Formula & Symmetry & System & Functional & Remark & Result \\
\hline
scandium trialuminide (Al$_{3}$Sc) & Pm$\bar{3}$m, no. 221 & freestanding [100]-oriented nanowire, 0.8 nm in diameter,, 12 atoms per unit cell, composition Al$_{9}$Sc$_{3}$ & RPBE on rescaled r2SCAN geometries & - & Fermi-level DOS per atom 1.01 states/(eV atom) \\
tantalum metal (Ta) & Im$\bar{3}$m, no. 229 & randomly distributed B interstitials, defect-to-lattice-site ratio 12.0:100 & DFT-PBEsol & - & Fermi-level DOS per atom 0.97 states/(eV atom) \\
molybdenum disilicide (MoSi$_{2}$) & I4/mmm, no. 139 & freestanding [110]-oriented nanowire, 0.47 nm in diameter,, 6 atoms per unit cell, composition Mo$_{2}$Si$_{4}$ & RPBE on rescaled r2SCAN geometries & partly reconstructed from the ideal cut; functionals differ widely on its moments; its moments gain little, and may vanish with more k-points & Fermi-level DOS per atom 0.692 states/(eV atom) \\
rhodium metal (Rh) & Fm$\bar{3}$m, no. 225 & substrate-free layer, 0.27 nm thick, parallel to the (110) plane, 2 monolayers & PBEsol + non-self-consistent spin-orbit coupling on rescaled r2SCAN geometries & - & Fermi-level DOS per atom 1.28 states/(eV atom) \\
IrAl & Pm$\bar{3}$m, no. 221 & freestanding [110]-oriented nanowire, 1.21 nm in diameter,, 36 atoms per unit cell, composition Al$_{18}$Ir$_{18}$ & PBEsol on rescaled r2SCAN geometries & functionals differ widely on its moments & Fermi-level DOS per atom 0.827 states/(eV atom) \\
Pt & Fm-3m & free-standing 0.63 nm diameter [100] nanowire, 8 atoms per repeat & PBEsol + non-self-consistent spin-orbit coupling & - & Fermi-level DOS per atom 2.29 states/(eV atom) \\
niobium metal (Nb) & Im$\bar{3}$m, no. 229 & freestanding [110]-oriented nanowire, 0.45 nm in diameter,, 4-atom repeat unit & PBEsol on rescaled r2SCAN geometries & run without spin, though it may be magnetic & Fermi-level DOS per atom 1.84 states/(eV atom) \\
aluminum (Al) & Fm$\bar{3}$m, no. 225 & freestanding [110]-oriented nanowire, 2.66 nm in diameter,, 99-atom repeat unit & DFT (r2SCAN) & - & Fermi-level DOS per atom 0.360 states/(eV atom) \\
WSi2 & I4/mmm & free-standing 2.97 nm thick (101) film, 30 atomic layers, both faces Si-terminated and cut 0.99 Å above the next W layer & PBEsol + non-self-consistent spin-orbit coupling on rescaled r2SCAN geometries & - & Fermi-level DOS per atom 0.252 states/(eV atom) \\
WC & P-6m2 & randomly placed H atoms on C sites, 2.9 per 100 lattice sites, or 6% of the C sites & LDA on PBEsol geometries & - & Fermi-level DOS per atom 0.25 states/(eV atom) \\
cobalt monosilicide (CoSi) & P2$_{1}$3, no. 198 & substrate-free layer, 1.31 nm thick, parallel to the (100) plane, 24 atomic planes, top and bottom Co/Si-terminated and truncated 0.87 Å above the next Co/Si plane & PBEsol + non-self-consistent spin-orbit coupling on rescaled r2SCAN geometries & functionals differ widely on its moments & Fermi-level DOS per atom 0.530 states/(eV atom) \\
amorphous solid Co$_{20}$Al$_{80}$ & - & structure obtained by quenching the liquid & LDA on PBEsol geometries & a learned potential made the glass & DOS(E$_{F}$) 0.37 states/(eV atom) \\